the YNb2B6(10-10) surface (#191) (slab thickness = 14.1 Å) was studied in HISS (remark: doubtful: it includes the strain energy of another functional's geometry), where its surface energy equals 4.09 J m-2. Within r2SCAN+rVV10, a neutral native tantalum interstitial in TaNb2WSe8 (#25) (calculated in a cell of 24 atoms) is found to have a DOS within ~0.4 eV of EF of 0.286 states/eV per atom.